crystal	system	method	remark	result
Sb-doped InP (F-43m, 3.1×10²⁰ cm⁻³, 1.56% of P sites substituted)	neutral dopants in a periodic supercell, lattice constants fixed at the undoped r2SCAN+rVV10 values, without SOC	r2SCAN meta-GGA	not checked against measurements	theoretical EC − EV of the undoped host 1.076 eV; theoretical lowest unoccupied minus highest occupied band energy in the doped supercell over the k-point set 1.053 eV
ZnO (P63mc) at a doping level of 1.2×10²¹ cm⁻³ (2.78% substitution of Zn by Bi)	neutral dopants on a regular lattice, r2SCAN cell of the dopant-free crystal, SOC off	HSE06 on r2SCAN geometries	not checked against measurements	theoretical EC − EV of the undoped host 2.514 eV
wz-CdSe (P6_3mc) with 1.39% Cl substitution on the Se sublattice, 2.4×10²⁰ cm⁻³	neutral dopants in a periodic supercell, lattice constants fixed at the undoped r2SCAN+rVV10 values, without SOC	r2SCAN meta-GGA	not checked against measurements	theoretical EC − EV of the undoped host 1.120 eV
Be-substituted Si3Ge (P-4m2, 2.08% of Si atoms replaced, dopant density 7.5×10²⁰ cm⁻³)	ordered-alloy crystal, periodically repeated neutral dopant, C2v site next to 2 Si and 2 Ge, fixed undoped r2SCAN cell, no spin–orbit coupling	HSE06 on r2SCAN geometries	not checked against measurements	theoretical EC − EV of the undoped host 0.908 eV
Be-doped AlAs (F-43m, 6.8×10²⁰ cm⁻³, 3.12% of Al sites substituted)	neutral dopants on a regular lattice, r2SCAN cell of the dopant-free crystal, SOC off	LAK on r2SCAN geometries	not checked against measurements	theoretical EC − EV of the undoped host 2.167 eV
GaP (F-43m) with Ge on 6.25% of the P sites (1.5×10²¹ cm⁻³)	periodic array of neutral dopants, at the undoped r2SCAN lattice, no spin-orbit coupling	r2SCAN meta-GGA	not checked against measurements	theoretical EC − EV of the undoped host 1.848 eV
Bi-doped InSb (F-43m, 4.5×10²⁰ cm⁻³, 3.12% of Sb sites substituted)	neutral dopants in a periodic supercell, lattice constants fixed at the undoped r2SCAN+rVV10 values, without SOC	TASK on r2SCAN geometries	not checked against measurements	theoretical EC − EV of the undoped host 0.403 eV; theoretical lowest unoccupied minus highest occupied band energy in the doped supercell over the k-point set 0.356 eV
c-Si (Fd-3m) containing 1.5×10²¹ V atoms per cm³ on lattice sites (3.12 at.%)	neutral dopants on a regular lattice, r2SCAN cell of the dopant-free crystal, SOC off	LAK on r2SCAN geometries	not checked against measurements	theoretical EC − EV of the undoped host 1.137 eV
2H-WS2 (space group P63/mmc) doped with 2.3×10²¹ cm⁻³ antimony occupying 6.25% of the sulfur sites	layered crystal in bulk form, neutral dopant superlattice, r2SCAN+rVV10 cell parameters of the undoped host, SOC excluded	TASK on r2SCAN+rVV10 geometries	not checked against measurements	theoretical EC − EV of the undoped host 1.374 eV
SiC (polytype 3C, space group F-43m, dopant S, Si-site dopant occupancy 6.25%, concentration 3.0×10²¹ cm⁻³)	neutral impurities periodically arranged on sites of 3m symmetry, undoped crystal's r2SCAN cell dimensions, no spin-orbit interaction	HSE06 on r2SCAN geometries	not checked against measurements	theoretical EC − EV of the undoped host 2.223 eV
ZnO (P63mc) at a doping level of 1.2×10²¹ cm⁻³ (2.78% substitution of Zn by V)	neutral dopants on a regular lattice, r2SCAN cell of the dopant-free crystal, SOC off	TASK on r2SCAN geometries	not checked against measurements	theoretical EC − EV of the undoped host 2.069 eV
β-Ga2O3 (C2/m) with substitutional P_Ga at a concentration of 3.2×10²¹ cm⁻³ (8.33% of Ga sites)	periodic supercell, dopant charge state q = 0, site next to 4 O, undoped r2SCAN cell parameters, site point group m, SOC not included	HSE06 on r2SCAN geometries	not checked against measurements	theoretical EC − EV of the undoped host 4.151 eV
InAs (F-43m) with Cl on 3.12% of the As sites (5.6×10²⁰ cm⁻³)	periodic array of neutral dopants, at the undoped r2SCAN+rVV10 lattice, site symmetry mm2, no spin-orbit coupling	HSE06 on r2SCAN geometries	not checked against measurements	theoretical EC − EV of the undoped host 0.381 eV
MgZnO2 (Pmc21) with Ge on 12.5% of the Mg sites (2.6×10²¹ cm⁻³)	ordered alloy, periodic array of neutral dopants, at the undoped r2SCAN lattice, no spin-orbit coupling	TASK on r2SCAN geometries	not checked against measurements	theoretical EC − EV of the undoped host 3.776 eV
HfS2 (P-3m1) with 2.08% Re substitution for Hf (3.1×10²⁰ cm⁻³)	layered crystal in bulk form, neutral dopant superlattice, r2SCAN+rVV10 cell parameters of the undoped host, SOC excluded	TASK on r2SCAN+rVV10 geometries	not checked against measurements	theoretical EC − EV of the undoped host 1.941 eV
BAs (space group F-43m) doped with Cd to 1.1×10²¹ cm⁻³ (3.12% substitution of B)	neutral dopants on a regular lattice, r2SCAN cell of the dopant-free crystal, SOC off	HSE06 on r2SCAN geometries	not checked against measurements	theoretical EC − EV of the undoped host 1.820 eV